Simulation summary

Formula; Space group; Case; Functional; Result; lab value
Ga₂ScN₃; No. 8; -; r2SCAN+D3(BJ); "average ε∞ 5.832; mean long-wavelength refractive index 2.415"; -
Sn₃Se₄S₂; -; freestanding sheet; DFT-PBE; calculated band gap 1.03 eV; -
Ti2AlN; P63/mmc; neutral N vacancy, 32-atom cell, from the pure elements; DFT-PBE; ΔEf 4.52 eV; -
orthorhombic tridymite (SiO2); C2221; (110) surface, 13.2 Å film; PBEsol+D3; E_vac − E_CBM 4.53 eV; SiO2 (amorphous): electron affinity 0.9 eV (300 K, approximate)